{"formula": "SrHfSbBi", "sg": "R3m, #160", "case": "(11-20) slab, 4.3 Å thick film", "xc": "optB88-vdW", "remark": "doubtful: it includes the strain energy of another functional's geometry", "specific surface energy [J/m²]": 0.64}
{"formula": "Co2Cu", "sg": "P2/m, #10", "case": "(001) slab, 12.1 Å thick film", "xc": "r2SCAN+rVV10", "remark": "doubtful: it includes the strain energy of another functional's geometry", "specific surface energy [J/m²]": 2.09}
{"formula": "Ca2Ti2MnO8", "sg": "C2/m", "case": "(110) surface, 10.4 Å film", "xc": "optB88-vdW", "remark": "doubtful: it includes the strain energy of another functional's geometry", "specific surface energy [J/m²]": 1.15}
{"formula": "ordered W0.8Mo0.2", "sg": "R-3m, #166", "case": "(0001) slab, 4.6 Å thick film", "xc": "PET-OMat-S (machine-learned potential)", "specific surface energy [J/m²]": 3.51}
{"formula": "zinc-blende indium monophosphide", "sg": "F-43m, #216", "case": "(110) slab, 10.3 Å thick film", "xc": "Vashishta (force field)", "specific surface energy [J/m²]": 0.60, "lab value": "surface energy 0.86 J/m² (single crystal, (110) face, indentation bend fracture)"}
{"formula": "B11 ZrAg", "sg": "P4/nmm, #129", "case": "(001) slab, 13.1 Å thick film", "xc": "PET-OMAD-S (machine-learned potential)", "specific surface energy [J/m²]": 2.31}
{"formula": "Ga2AlSb3", "sg": "I-4m2, #119", "case": "(100) slab, 8.8 Å thick film", "xc": "DFT (r2SCAN)", "specific surface energy [J/m²]": 0.58}
{"formula": "rock-salt magnesium monoxide", "case": "(110) slab, 13.4 Å thick film", "xc": "LAK", "remark": "doubtful: it includes the strain energy of another functional's geometry", "specific surface energy [J/m²]": 2.47, "lab value": "MgO (Fm-3m): mean surface energy 1.04 J/m² (powder, smoke particles, heat of solution)"}
{"formula": "D022-ordered CrNi3", "case": "(100) slab, 3.5 Å thick film", "xc": "revPBE", "remark": "not the ground state; doubtful: it includes the strain energy of another functional's geometry", "specific surface energy [J/m²]": 2.48}
{"formula": "CoNiGeSi", "sg": "P21/m", "case": "(001) surface, 17.6 Å film", "xc": "DFT (r2SCAN)", "specific surface energy [J/m²]": 1.81}
{"formula": "ordered CdSe0.6Te0.4", "sg": "Imm2, #44", "case": "(100) slab, 6.8 Å thick film", "xc": "PET-OMat-S+D3(BJ) (machine-learned potential)", "specific surface energy [J/m²]": 0.42}
{"formula": "wurtzite magnesium selenide", "sg": "P6_3mc, #186", "case": "(11-20) slab, 6.3 Å thick film", "xc": "revTPSS", "remark": "doubtful: it includes the strain energy of another functional's geometry", "specific surface energy [J/m²]": 0.48}
{"formula": "CoCuSn2", "sg": "P-3m1, #164", "case": "(10-10) slab, 13.8 Å thick film", "xc": "DFT (PBE)", "remark": "doubtful: it includes the strain energy of another functional's geometry", "specific surface energy [J/m²]": 1.02}
{"formula": "TiCd", "sg": "P4/nmm, #129", "case": "(100) slab, 5.7 Å thick film", "xc": "DFT (r2SCAN)", "remark": "doubtful: it includes the strain energy of another functional's geometry", "specific surface energy [J/m²]": 1.38}
{"formula": "PaPt3", "sg": "P6_3/mmc, #194", "case": "(0001) slab, 5.0 Å thick film", "xc": "DFT (r2SCAN)", "specific surface energy [J/m²]": 1.42}
{"formula": "In2WO6", "sg": "P42/mnm", "case": "(001) surface, 9.6 Å film", "xc": "DFT (r2SCAN)", "specific surface energy [J/m²]": 1.36}